MoBr2 (space group Cmce) / optB88-vdW//rev-vdW-DF2 (remark: on a k-mesh that can miss the band edges) / calculated band gap 2.16 eV
P21/c monoclinic phase of Hf₀.₂₅Zr₀.₇₅O₂ with Ce dopants occupying 3.12% of cation sites, unstressed, disorder represented by a single Zr₂₄Hf₇CeO₆₄ quasirandom cell / DFT (r2SCAN) (remark: not checked against measurements) / calculated band gap (counting any defect levels) 2.43 eV
5-layer stack of BN in Ab Ca Ac Ba Ab stacking, sites labeled bottom to top, uppercase for anions and lowercase for cations / DFT (LDA) (remark: not checked against measurements) / calculated band gap 3.98 eV
Ba-doped antipolar orthorhombic Pbca HfO₂ with 3.12% Ba on the cation sites and 1.56% charge-compensating O vacancies on the O sites, epitaxially strained to the (111) plane of the polar phase at 0% biaxial strain, in its own lowest-energy orientation, single Hf₃₁BaO₆₃ SQS / DFT (r2SCAN) (remark: not checked against measurements) / calculated band gap (counting any defect levels) 4.70 eV
polar orthorhombic (Pca21) ZrO2 with Sc on 6.25% of the cation sites and compensating vacancies on 1.56% of the O sites, (001) film at 0% biaxial strain, one quasi-random Zr30Sc2O63 cell / DFT (PBEsol) (remark: not checked against measurements) / calculated band gap (counting any defect levels) 3.40 eV
planar-constrained hexagonal h-AlN with 25% of the cations replaced by Mg and 12.5% by Ta, film constrained in plane to the (0001) net of the wurtzite phase, equibiaxial strain -2%, alloy modeled by one Al₃₀Mg₁₂Ta₆N₄₈ SQS / HSE06 on r2SCAN+rVV10 geometries (remark: this method missed its lab check) / calculated band gap (counting any defect levels) 1.62 eV
m-phase ZrO₂ (P21/c), La dopant at 6.25% of cation sites, O vacancies at 1.56% (charge-compensating) and 1.56% (uncompensated) of O sites, unstressed, disorder represented by a single Zr₃₀La₂O₆₂ quasirandom cell / DFT (r2SCAN) (remark: not checked against measurements) / calculated band gap (counting any defect levels) 0.63 eV
90° head-to-tail DW on (011) in o-HfO₂ (Pca2_1), a twin that exchanges b and c, by the operation (-a,c,b) / r2SCAN+rVV10 (remark: not checked against measurements) / calculated band gap (of a single domain, on the supercell's k-mesh) 4.96 eV / calculated band gap (with the walls, on the supercell's k-mesh) 4.51 eV / valence band edge relative to a single domain's 0.10 eV / conduction band edge relative to a single domain's -0.35 eV / size of the potential step across the wall 0.35 eV